DFT results

* K2Na2SnO4 (C2/m, No. 12): r2SCAN (remark: without LO-TO splitting) top zone-centre optical mode 526 cm^-1
* ordered BeSn0.5Ge0.5SbAs (C2, No. 5): PET-OMAD-S (machine-learned potential) (remark: without LO-TO splitting) top zone-centre optical mode 517 cm^-1
* ordered AgGaSe0.5S0.5Te (P1, No. 1): PBEsol (remark: without LO-TO splitting) top zone-centre optical mode 314 cm^-1
* Ca3GeO (Imma, No. 74), +1.5% equibiaxial strain in (001): MACE-MPA-0+D3(BJ) (machine-learned potential) (remark: without LO-TO splitting) top zone-centre optical mode 352 cm^-1
* Ta5Ru (C2/m, No. 12): HSE06 (remark: without LO-TO splitting) top zone-centre optical mode 211 cm^-1
* MoIrGe (F-43m, No. 216): HSE06 (remark: without LO-TO splitting) top zone-centre optical mode 235 cm^-1
* MgAgPdZn (F-43m, No. 216): MACE-MPA-0 (machine-learned potential) (remark: without LO-TO splitting) top zone-centre optical mode 232 cm^-1
* SrCu2SiS4 (I-42m, No. 121): PET-OMAD-S (machine-learned potential) (remark: without LO-TO splitting) top zone-centre optical mode 516 cm^-1
* CdZn2Se2Te (P3m1): PBEsol (remark: without LO-TO splitting) top zone-centre optical mode 214 cm^-1
* ZrFe4Pd (F-43m, No. 216): MACE-MPA-0 (machine-learned potential) (remark: without LO-TO splitting) top zone-centre optical mode 242 cm^-1
* ordered Mg0.25Cd0.75Se0.25Te0.75 (P3m1, No. 156), -0.75% uniaxial deformation along [11-20]: HSE06 (remark: without LO-TO splitting) top zone-centre optical mode 265 cm^-1
* CsCdTlCl6 (P312, No. 149): rev-vdW-DF2 (remark: without LO-TO splitting) top zone-centre optical mode 236 cm^-1
* In2HfN2 (R-3m, No. 166): BEEF-vdW (remark: without LO-TO splitting) top zone-centre optical mode 565 cm^-1
* Ga2AlN3 (P3m1, No. 156), -1.5% uniaxial deformation along [0001]: PBEsol (remark: without LO-TO splitting) top zone-centre optical mode 762 cm^-1
* Rb2SrOsO6 (Fm-3m, No. 225): MACE-MPA-0 (machine-learned potential) (remark: without LO-TO splitting) top zone-centre optical mode 780 cm^-1
* SrGeP2O8 (C2/m, No. 12), +0.5% uniaxial deformation along [010]: r2SCAN (remark: without LO-TO splitting) top zone-centre optical mode 1207 cm^-1